alpha-BiLi by r2SCAN+SOC + Boltzmann transport (remark: the same calculation in r2SCAN missed its lab check) → ρa(295 K), phonon-limited 15.1 uOhm cm, electrical resistivity due to phonon scattering at 295 K, current along c 40.3 uOhm cm, direction-averaged phonon-limited resistivity at 295 K 19.1 uOhm cm
L12 In3Y by PBEsol + Boltzmann transport with electron-phonon scattering (remark: the same calculation in r2SCAN missed its lab check) → phonon-limited electrical resistivity at 295 K 12.6 uOhm cm, electron mean free path λ at 295 K, from the ρλ product and the phonon-limited resistivity 8.76 nm
GeNi2Sr in P63/mmc by r2SCAN+SOC + Boltzmann transport (remark: the same calculation in r2SCAN missed its lab check) → ρa(295 K), phonon-limited 8.06 uOhm cm, electrical resistivity due to phonon scattering at 295 K, current along c 121 uOhm cm, direction-averaged phonon-limited resistivity at 295 K 11.7 uOhm cm
ZrCu5 in F-43m by r2SCAN + Boltzmann transport with electron-phonon scattering (remark: this method missed its lab check) → phonon-limited electrical resistivity at 295 K 33.5 uOhm cm, electron mean free path λ at 295 K, from the ρλ product and the phonon-limited resistivity 3.35 nm
Heusler MgNi2Sn by PBEsol + Boltzmann transport with electron-phonon scattering (remark: the same calculation in r2SCAN missed its lab check) → phonon-limited electrical resistivity at 295 K 8.12 uOhm cm, electron mean free path λ at 295 K, from the ρλ product and the phonon-limited resistivity 10.0 nm
In2LiRu in Fm-3m by r2SCAN + Boltzmann transport (remark: this method missed its lab check) → phonon-limited electrical resistivity at 295 K 11.2 uOhm cm, phonon-limited electrical resistivity at 373 K 14.4 uOhm cm, phonon-limited electrical resistivity at 673 K 26.4 uOhm cm
YCoC2 in Amm2, axes a < b < c by PBEsol + Boltzmann transport with electron-phonon scattering (remark: the same calculation in r2SCAN missed its lab check) → ρa(295 K), phonon-limited 40.0 uOhm cm, ρph along the b axis at 295 K 59.6 uOhm cm, electrical resistivity due to phonon scattering at 295 K, current along c 43.5 uOhm cm, phonon-limited ρ (295 K, from direction-averaged σ) 46.3 uOhm cm, electron mean free path λ at 295 K, from the ρλ product and the phonon-limited resistivity 5.20 nm
face-centered cubic Ba by RPBE + Boltzmann transport with electron-phonon scattering (remark: the lattice has imaginary phonons at 295 K in one or more functionals) → phonon-limited electrical resistivity at 295 K 62.8 uOhm cm, electron mean free path λ at 295 K, from the ρλ product and the phonon-limited resistivity 5.62 nm
Ge2Sc in Cmcm by r2SCAN + Boltzmann transport (remark: this method missed its lab check) → ρa(295 K), phonon-limited 19.2 uOhm cm, ρph along the b axis at 295 K 31.7 uOhm cm, electrical resistivity due to phonon scattering at 295 K, current along c 13.3 uOhm cm, direction-averaged phonon-limited resistivity at 295 K 18.9 uOhm cm
YPd2Si2 in I4/mmm by r2SCAN + Boltzmann transport (remark: this method missed its lab check) → ρa(295 K), phonon-limited 20.8 uOhm cm, electrical resistivity due to phonon scattering at 295 K, current along c 8.59 uOhm cm, direction-averaged phonon-limited resistivity at 295 K 14.1 uOhm cm
CSnTi2 MAX phase in P63/mmc by RPBE + Boltzmann transport (remark: the same calculation in r2SCAN missed its lab check) → ρa(295 K), phonon-limited 12.1 uOhm cm, electrical resistivity due to phonon scattering at 295 K, current along c 31.0 uOhm cm, direction-averaged phonon-limited resistivity at 295 K 15.1 uOhm cm
B2 RhSc in Pm-3m by PBEsol + Boltzmann transport with electron-phonon scattering (remark: the same calculation in r2SCAN missed its lab check) → phonon-limited electrical resistivity at 295 K 3.56 uOhm cm, electron mean free path λ at 295 K, from the ρλ product and the phonon-limited resistivity 45.5 nm
Pt2Al3 in P-3m1 by r2SCAN + Boltzmann transport with electron-phonon scattering (remark: this method missed its lab check) → ρa(295 K), phonon-limited 5.03 uOhm cm, electrical resistivity due to phonon scattering at 295 K, current along c 9.18 uOhm cm, phonon-limited ρ (295 K, from direction-averaged σ) 5.93 uOhm cm, electron mean free path λ at 295 K, from the ρλ product and the phonon-limited resistivity 29.4 nm
CsCl-type AuSc by RPBE + Boltzmann transport with electron-phonon scattering (remark: the same calculation in r2SCAN missed its lab check; the lattice has imaginary phonons at 295 K in one or more functionals) → phonon-limited electrical resistivity at 295 K 34.1 uOhm cm, electron mean free path λ at 295 K, from the ρλ product and the phonon-limited resistivity 2.91 nm
rock-salt CTa in Fm-3m by PBEsol + Boltzmann transport (remark: the same calculation in r2SCAN missed its lab check; the phonons aren't converged; the mean free path is too short for Boltzmann transport to be reliable) → phonon-limited electrical resistivity at 295 K 15.3 uOhm cm, phonon-limited electrical resistivity at 373 K 20.1 uOhm cm, phonon-limited electrical resistivity at 673 K 37.5 uOhm cm
P3Sn in R-3m by r2SCAN + Boltzmann transport with electron-phonon scattering (remark: this method missed its lab check) → ρa(295 K), phonon-limited 37.6 uOhm cm, electrical resistivity due to phonon scattering at 295 K, current along c 17.0 uOhm cm, phonon-limited ρ (295 K, from direction-averaged σ) 26.8 uOhm cm, electron mean free path λ at 295 K, from the ρλ product and the phonon-limited resistivity 9.85 nm
AlCuPt2 in P4/mmm by RPBE + Boltzmann transport with electron-phonon scattering (remark: the same calculation in r2SCAN missed its lab check) → ρa(295 K), phonon-limited 14.3 uOhm cm, electrical resistivity due to phonon scattering at 295 K, current along c 10.2 uOhm cm, phonon-limited ρ (295 K, from direction-averaged σ) 12.6 uOhm cm, electron mean free path λ at 295 K, from the ρλ product and the phonon-limited resistivity 17.1 nm
B2 AlNi in Pm-3m by RPBE + Boltzmann transport (remark: the same calculation in r2SCAN missed its lab check) → phonon-limited electrical resistivity at 295 K 6.00 uOhm cm, phonon-limited electrical resistivity at 373 K 7.80 uOhm cm, phonon-limited electrical resistivity at 673 K 14.4 uOhm cm
gamma-MoNi3, b > c > a by r2SCAN + Boltzmann transport with electron-phonon scattering (remark: this method missed its lab check) → ρa(295 K), phonon-limited 46.2 uOhm cm, ρph along the b axis at 295 K 9.87 uOhm cm, electrical resistivity due to phonon scattering at 295 K, current along c 60.4 uOhm cm, phonon-limited ρ (295 K, from direction-averaged σ) 21.5 uOhm cm, electron mean free path λ at 295 K, from the ρλ product and the phonon-limited resistivity 4.70 nm
AuInLi2 in F-43m by RPBE + Boltzmann transport with electron-phonon scattering (remark: the same calculation in r2SCAN missed its lab check; the phonons aren't converged) → phonon-limited electrical resistivity at 295 K 12.3 uOhm cm, electron mean free path λ at 295 K, from the ρλ product and the phonon-limited resistivity 8.44 nm
β′-AgZn in Pm-3m by RPBE + Boltzmann transport (remark: the same calculation in r2SCAN missed its lab check) → phonon-limited electrical resistivity at 295 K 7.18 uOhm cm, phonon-limited electrical resistivity at 373 K 9.13 uOhm cm, phonon-limited electrical resistivity at 673 K 16.5 uOhm cm
AgHf in P4/nmm by RPBE + Boltzmann transport with electron-phonon scattering (remark: the same calculation in r2SCAN missed its lab check) → ρa(295 K), phonon-limited 16.1 uOhm cm, electrical resistivity due to phonon scattering at 295 K, current along c 22.8 uOhm cm, phonon-limited ρ (295 K, from direction-averaged σ) 17.8 uOhm cm, electron mean free path λ at 295 K, from the ρλ product and the phonon-limited resistivity 7.98 nm
MoP in P-6m2 by r2SCAN + Boltzmann transport with electron-phonon scattering (remark: this method missed its lab check) → ρa(295 K), phonon-limited 12.2 uOhm cm, electrical resistivity due to phonon scattering at 295 K, current along c 8.99 uOhm cm, phonon-limited ρ (295 K, from direction-averaged σ) 10.9 uOhm cm, electron mean free path λ at 295 K, from the ρλ product and the phonon-limited resistivity 10.5 nm
CdZr2 in I4/mmm by PBEsol + Boltzmann transport with electron-phonon scattering (remark: the same calculation in r2SCAN missed its lab check) → ρa(295 K), phonon-limited 26.8 uOhm cm, electrical resistivity due to phonon scattering at 295 K, current along c 29.4 uOhm cm, phonon-limited ρ (295 K, from direction-averaged σ) 27.6 uOhm cm, electron mean free path λ at 295 K, from the ρλ product and the phonon-limited resistivity 4.69 nm